DFT results

formula; space group; system; functional; remark; ΔE_f [eV]
Y3Cu2Ga7; R-3m; neutral B interstitial, 48-atom cell, from the pure elements; LDA; doubtful: it includes the strain energy of another functional's geometry; 1.88
Cr₄ZnGaS₈; I4̄m2, #119; neutral V_Cr, 28-atom cell, from the pure elements; HSE06; doubtful: it includes the strain energy of another functional's geometry; 2.76
K₂ZnPo₂; Ibam, #72; neutral V_Zn, 30-atom cell, from the pure elements; PET-MAD-S 1.6 (machine-learned potential); -; 2.26
ordered Hg₀.₇₅Zn₀.₂₅Se; I4̄2m, #121; neutral V_Se, 32-atom cell, from the pure elements; PET-MAD-S 1.6+D3(BJ) (machine-learned potential); -; 1.83
Ni₂CuAl₃; P2₁/m, #11; neutral Cu_Ni (site 1 of 2), 24-atom cell, from the pure elements; PBEsol; -; 0.96
Zr₂PdNi₃In₂; P4̄m2, #115; neutral Zr_In, 32-atom cell, from the pure elements; PBEsol; -; 0.38
LaZnSi; P6₃/mmc, #194; neutral V_Zn, 24-atom cell, from the pure elements; LDA; doubtful: it includes the strain energy of another functional's geometry; 1.90
CaNi₄Sb₂; P4₂/mnm, #136; neutral V_Ca, 28-atom cell, from the pure elements; MACE-MPA-0 (machine-learned potential); -; 1.83
shandite-type Pd₃Pb₂Se₂; -; neutral Pbᵢ, 28-atom cell, from the pure elements; MS-B86bl; doubtful: it includes the strain energy of another functional's geometry; 2.00
Cu₄InSb; F4̄3m, #216; neutral In_Cu, 24-atom cell, from the pure elements; PBEsol; doubtful; 0.28
Sc₆IrAg₅; C2/m, #12; neutral V_Ag (site 1 of 3), 36-atom cell, from the pure elements; HSE06; doubtful: it includes the strain energy of another functional's geometry; 0.99
ScCu₄Ga₃O₈; P2/m, #10; neutral V_O (site 3 of 4), 32-atom cell, from the pure elements; HSE06; doubtful: it includes the strain energy of another functional's geometry; 5.11
MnAu₂Al; P4/mmm, #123; neutral V_Mn, 32-atom cell, from the pure elements; r2SCAN; not the ground state; 0.71
Si₇C; I4̄2m, #121; neutral V_Si (site 1 of 3), 32-atom cell, Si-rich; WC; doubtful: it includes the strain energy of another functional's geometry; 3.29
In4Al3As6Sb; Cm; neutral As vacancy (site 2 of 6), 42-atom cell, from the pure elements; HSE06; doubtful: it includes the strain energy of another functional's geometry; 3.16
ordered Mg₀.₅Cd₀.₅Sn₂O₃; Cm, #8; neutral V_O (next to 1 Cd, 1 Mg and 2 Sn), 36-atom cell, from the pure elements; rVV10; -; 3.85
MnCl4; P2/c; neutral Cl interstitial, 30-atom cell, Cl-rich; r2SCAN; doubtful: it includes the strain energy of another functional's geometry; 0.86
NaAuS₂O₈; P2₁/c, #14; neutral S_Au, 48-atom cell, from the pure elements; HSE06; -; 1.08
Cs₄BeP₂; R3̄m, #166; neutral V_Cs (11-fold site), 28-atom cell, from the pure elements; r2SCAN; -; 1.77
ordered In₀.₅Ga₀.₅Se; P3m1, #156; neutral V_Ga (site 2 of 2), 32-atom cell, from the pure elements; LDA; doubtful: it includes the strain energy of another functional's geometry; 2.35
Fe15Ni; Pm-3m; neutral Fe vacancy (site 4 of 4), 32-atom cell, Ni-rich; MS-PBEl; doubtful: it includes the strain energy of another functional's geometry; 2.19
Au4InSb; P2/c; neutral In-on-Au antisite (site 2 of 2), 24-atom cell, from the pure elements; r2SCAN; -; 0.08
YSc₂Pt₉; P4/mmm, #123; neutral V_Pt (site 3 of 4), 24-atom cell, from the pure elements; PBEsol; -; 2.45
ScPd₇As₂; I4/mmm, #139; neutral V_Pd (10-fold site), 30-atom cell, from the pure elements; PET-MAD-S 1.6 (machine-learned potential); -; 0.81